Simulation summary

Calculations on the (10-10) surface of Sc3Ru3BP2 (space group P-62m) (5.6 Å film) with r²SCAN yield an avg. NN distance r$_{NN}$ of 2.417 angstrom, a film thickness measured between the outermost atomic centers of 4.207 angstrom and a smallest interatomic separation of 2.278 angstrom.